Computed values

At the BEEF-vdW on rescaled rev-vdW-DF2 geometries level, one tungsten atom incorporated on the niobium sublattice of NbSi₂ at 4.1 Å below the silicon-terminated (10-12) face (remark: the same calculation in rev-vdW-DF2 missed its lab check on pure metals) shows a ΔE_sub (W from W(s), Nb to Nb(s)) of 0.71 eV.
According to rev-vdW-DF2, Pt in place of one Co atom 0.9 Å below the Co/Si-terminated CoSi(100) surface (remark: this method missed its lab check on pure metals; the clean slab may be magnetic) has a formation energy of substitutional Pt on the Co site, referenced to solid Pt and ferromagnetic solid Co of -0.12 eV.
According to r2SCAN+rVV10 on rescaled rev-vdW-DF2 geometries, P in place of one Ti atom 0.4 Å below the Si/Ti-terminated TiSi(210) surface (axes b < c < a) (remark: the same calculation in rev-vdW-DF2 missed its lab check on pure metals) has a formation energy of substitutional P at the Ti site relative to PH₃(g) − 3/2 H₂(g) and Ti(s) of 1.89 eV and an impurity segregation energy, E(this site) − E(same site type 5.1 Å deep) of -1.83 eV.
At the r2SCAN+rVV10 on rescaled rev-vdW-DF2 geometries level, one Ta atom replacing one Si atom 2.7 Å under the Si-terminated (011) face of IrSi (crystal axes b, a, c in order of increasing length) (remark: the same calculation in rev-vdW-DF2 missed its lab check on pure metals; a whole plane shifted sideways, so it may depend on the slab's size) shows a ΔE_sub (Ta from Ta(s), Si to Si(s)) of 0.58 eV.
At the RPBE on rescaled rev-vdW-DF2 geometries level, Sn in place of one Mo atom 4.6 Å below the Mo(100) surface (remark: the same calculation in rev-vdW-DF2 missed its lab check on pure metals) shows a substitutional energy of Sn at the Mo site (reference states: crystalline α-Sn and Mo) of 1.15 eV.
According to RPBE on rescaled rev-vdW-DF2 geometries, Ir(111) with one Ir atom 2.2 Å below the surface replaced by Br (remark: the same calculation in rev-vdW-DF2 missed its lab check on pure metals) has a ΔE for host + HBr(g) → host with Br replacing one Ir + ½ H₂(g) + Ir(s) of 4.93 eV and an impurity segregation energy, E(this site) − E(same site type 4.4 Å deep) of -0.39 eV.
At the rev-vdW-DF2 level, Cu in place of one Ni atom 0.1 Å below the Ni/Si-terminated NiSi(010) surface (axes b < a < c) (remark: this method missed its lab check on pure metals) shows a formation energy of substitutional Cu on the Ni site, referenced to solid Cu and ferromagnetic solid Ni of 0.58 eV and an impurity segregation energy, E(this site) − E(same site type 5.0 Å deep) of -0.70 eV.
At the BEEF-vdW on rescaled rev-vdW-DF2 geometries level, W substituting for one Cu atom at a depth of 1.0 Å in Al-terminated θ-CuAl₂(001) (remark: the same calculation in rev-vdW-DF2 missed its lab check on pure metals) shows a ΔE_sub (W from W(s), Cu to Cu(s)) of 1.28 eV and an impurity segregation energy, E(this site) − E(same site type 3.5 Å deep) of -0.51 eV.